Simulation summary

| formula | symmetry | method | result | measured |
|---|---|---|---|---|
| YBi₂Cu₂O₄Se₂ | I4/mmm, No. 139 | r2SCAN+rVV10 | density 7.80 g/cm³; energy above competing phases -62 meV/atom; cohesive energy 4.72 eV/atom; states at Fermi level 0.20 per eV per atom | - |
| ThZrO₄ | P2₁/m, No. 11 | HSE06 | formation energy -3.65 eV per atom | - |
| Cs₂Zn₃Nb₂S₉ | P1, No. 1 | r2SCAN | calculated band gap 2.31 eV | - |
| Mn₄AsBr₅ | C2/m, No. 12 | r2SCAN+U+rVV10 | volume 24.5 Å³ per atom | - |
| Li₂BaTiO₄ | I4̄2m, No. 121 | HSE06 | formation energy -2.74 eV per atom | - |
| K2Mn3F6 | C2/m | r2SCAN+U | density 2.50 g/cm³; energy above competing phases 393 meV/atom | - |
| Zn₂SnSe₄ | I4̄2m, No. 121 | HSE06 | formation energy -0.65 eV per atom | - |
| YRu₃B₂ | P6/mmm, No. 191 | r2SCAN | density 8.76 g/cm³; cohesive energy 6.40 eV/atom; states at Fermi level 0.60 per eV per atom | - |
| As₂Te₁₀Cl₄ | P1, No. 1 | r2SCAN+D4 | net magnetic moment 0.00 μB per atom | - |
| ZnSnP2 | R3m | r2SCAN | formation energy -0.22 eV per atom | ZnSnP2 (I-42d): formation enthalpy = -86.6 kJ/mol |
| LaCu₅S₄ | P2/c, No. 13 | PBE | formation energy -0.66 eV per atom | - |
| ZrNiBi | F4̄3m, No. 216 | PBE | volume 20.7 Å³ per atom | - |